Compound & Symmetry & System & Theory & Remark & Result \\
\hline
SrPd$_{2}$Ge$_{2}$ & I4/mmm, no. 139 & r2SCAN-optimized geometry & HSE06 + Boltzmann transport with a constant mean free path & the same calculation in r2SCAN missed its lab check & initial slope dρ_H/dB of the ordinary Hall resistivity for B ∥ a at 295 K (negative if electron-like) 0.210 ×10⁻¹⁰ m³/C; ordinary Hall resistivity per unit field ρ$_{H}$/B at 295 K for weak B along c (negative for electron-like conduction) 0.843 ×10⁻¹⁰ m³/C; ordinary Hall coefficient R$_{0}$ in the weak-field limit at 295 K, averaged over directions (negative for electron-like carriers) 0.421 ×10⁻¹⁰ m³/C \\
TaPt$_{3}$ & P2$_{1}$/m, no. 11 & relaxed using the r2SCAN functional, a the shortest axis and c the longest & PBEsol + Boltzmann transport with a constant mean free path & the same calculation in r2SCAN missed its lab check; a component's sign depends on the scattering that is assumed; so anisotropic that a polycrystal's value can lie far from the mean & ordinary Hall coefficient R$_{0}$ in the weak-field limit at 295 K, averaged over directions (negative for electron-like carriers) -5.88 ×10⁻¹⁰ m³/C \\
AgMo$_{6}$Te$_{6}$ & C2/m, no. 12 & crystal structure from r²SCAN, cell edges b, c, a in order of increasing length & PBEsol + Boltzmann transport with a constant mean free path & the same calculation in r2SCAN missed its lab check; without dispersion, so weakly bound layers or chains may lie too far apart; the mean Hall coefficient's sign depends on the scattering that is assumed; so anisotropic that a polycrystal's value can lie far from the mean & ordinary Hall coefficient R$_{0}$ in the weak-field limit at 295 K, averaged over directions (negative for electron-like carriers) 6.36 ×10⁻¹⁰ m³/C \\
Pd5Bi2 & C2/m & r2SCAN structure, axes b < c < a & LAK + Boltzmann transport with a constant relaxation time & the same calculation in r2SCAN missed its lab check on Hall coefficients for a constant mean free path & ordinary Hall coefficient R$_{0}$ in the weak-field limit at 295 K, averaged over directions (negative for electron-like carriers) 0.340 ×10⁻¹⁰ m³/C \\
Y$_{3}$NiAl$_{3}$Ge$_{2}$ & P-62m, no. 189 & r2SCAN-optimized geometry & PBEsol + Boltzmann transport with a constant mean free path & the same calculation in r2SCAN missed its lab check; a component's sign depends on the scattering that is assumed & initial slope dρ_H/dB of the ordinary Hall resistivity for B ∥ a at 295 K (negative if electron-like) 0.192 ×10⁻¹⁰ m³/C; ordinary Hall resistivity per unit field ρ$_{H}$/B at 295 K for weak B along c (negative for electron-like conduction) -0.959 ×10⁻¹⁰ m³/C; ordinary Hall coefficient R$_{0}$ in the weak-field limit at 295 K, averaged over directions (negative for electron-like carriers) -0.192 ×10⁻¹⁰ m³/C \\
skutterudite LaPt$_{4}$Ge$_{12}$ & - & r2SCAN-optimized geometry & HSE06 + Boltzmann transport with a constant relaxation time & the same calculation in r2SCAN missed its lab check on Hall coefficients for a constant mean free path & initial slope dρ_H/dB of the ordinary Hall resistivity at 295 K (negative if electron-like) 0.732 ×10⁻¹⁰ m³/C \\
La$_{2}$H$_{5}$ & I4$_{1}$/amd, no. 141 & r2SCAN-optimized geometry & LAK + Boltzmann transport with a constant relaxation time & the same calculation in r2SCAN missed its lab check on Hall coefficients for a constant mean free path; the mean Hall coefficient's sign depends on the scattering that is assumed & initial slope dρ_H/dB of the ordinary Hall resistivity for B ∥ a at 295 K (negative if electron-like) -0.981 ×10⁻¹⁰ m³/C; ordinary Hall resistivity per unit field ρ$_{H}$/B at 295 K for weak B along c (negative for electron-like conduction) 19.0 ×10⁻¹⁰ m³/C; ordinary Hall coefficient R$_{0}$ in the weak-field limit at 295 K, averaged over directions (negative for electron-like carriers) 5.68 ×10⁻¹⁰ m³/C \\
Ca3Au & Pnma & r2SCAN structure, axes c < a < b & HSE06 + Boltzmann transport with a constant relaxation time & the same calculation in r2SCAN missed its lab check on Hall coefficients for a constant mean free path; a component's sign depends on the scattering that is assumed & initial slope dρ_H/dB of the ordinary Hall resistivity for B ∥ a at 295 K (negative if electron-like) 2.72 ×10⁻¹⁰ m³/C; ordinary low-field Hall coefficient R$_{H}$ for B ∥ b at 295 K (negative for electrons) 3.97 ×10⁻¹⁰ m³/C; ordinary Hall resistivity per unit field ρ$_{H}$/B at 295 K for weak B along c (negative for electron-like conduction) 3.71 ×10⁻¹⁰ m³/C; ordinary Hall coefficient R$_{0}$ in the weak-field limit at 295 K, averaged over directions (negative for electron-like carriers) 3.46 ×10⁻¹⁰ m³/C \\
NbRhP & Pnma, no. 62 & geometry optimized at the r²SCAN level, axis convention b < a < c & r2SCAN + Boltzmann transport with a constant relaxation time & this method missed its lab check on Hall coefficients for a constant mean free path; a component's sign depends on the scattering that is assumed & initial slope dρ_H/dB of the ordinary Hall resistivity for B ∥ a at 295 K (negative if electron-like) -0.006 ×10⁻¹⁰ m³/C; ordinary low-field Hall coefficient R$_{H}$ for B ∥ b at 295 K (negative for electrons) -3.89 ×10⁻¹⁰ m³/C; ordinary Hall resistivity per unit field ρ$_{H}$/B at 295 K for weak B along c (negative for electron-like conduction) 0.600 ×10⁻¹⁰ m³/C; ordinary Hall coefficient R$_{0}$ in the weak-field limit at 295 K, averaged over directions (negative for electron-like carriers) -1.10 ×10⁻¹⁰ m³/C \\
RbC8 & Fddd & r2SCAN structure, axes a < b < c & PBEsol + Boltzmann transport with a constant mean free path & the same calculation in r2SCAN missed its lab check; so anisotropic that a polycrystal's value can lie far from the mean & initial slope dρ_H/dB of the ordinary Hall resistivity for B ∥ a at 295 K (negative if electron-like) -11.8 ×10⁻¹⁰ m³/C; ordinary low-field Hall coefficient R$_{H}$ for B ∥ b at 295 K (negative for electrons) 0.005 ×10⁻¹⁰ m³/C; ordinary Hall resistivity per unit field ρ$_{H}$/B at 295 K for weak B along c (negative for electron-like conduction) 1.07 ×10⁻¹⁰ m³/C; ordinary Hall coefficient R$_{0}$ in the weak-field limit at 295 K, averaged over directions (negative for electron-like carriers) -3.56 ×10⁻¹⁰ m³/C \\
Ta$_{6}$Zn$_{7}$ & R-3m, no. 166 & r2SCAN-optimized geometry & LAK + Boltzmann transport with a constant mean free path & the same calculation in r2SCAN missed its lab check & initial slope dρ_H/dB of the ordinary Hall resistivity for B ∥ a at 295 K (negative if electron-like) -0.220 ×10⁻¹⁰ m³/C; ordinary Hall resistivity per unit field ρ$_{H}$/B at 295 K for weak B along c (negative for electron-like conduction) -32.1 ×10⁻¹⁰ m³/C; ordinary Hall coefficient R$_{0}$ in the weak-field limit at 295 K, averaged over directions (negative for electron-like carriers) -10.8 ×10⁻¹⁰ m³/C \\
L12 ScIn$_{3}$ & - & - & RPBE + Boltzmann transport with electron-phonon scattering & the same calculation in r2SCAN missed its lab check on Hall coefficients for a constant mean free path & initial slope dρ_H/dB of the ordinary Hall resistivity at 295 K (negative if electron-like) -3.47 ×10⁻¹⁰ m³/C; μ$_{Hall}$ (T = 295 K, e-ph scattering only) 20 cm² V⁻¹ s⁻¹ \\